DFT results

At the HISS level, a 2D form of monoclinic CdClI (space group P21/m, no. 11) (2 ML) shows a calculated VBM–CBM gap of 4.15 eV. According to DFT-HSE06, orthorhombic Ba3SrZr2S4Te4 (space group Amm2, no. 38) has an E_mix (ref. Ba2ZrS2Te2 and Sr2ZrS2Te2, both I4/mmm) of 2.574 meV per atom.